Simulation summary

aluminum phosphide/Al$_{0.375}$Ga$_{0.625}$As$_{0.6875}$Sb$_{0.3125}$ grown on GaAs(001) by HSE06 + spin-orbit coupling -> electron barrier from the first layer into the second 0.659 eV, hole barrier from the first layer into the second -1.22 eV, computed first layer's gap 1.89 eV, computed second layer's gap 1.32 eV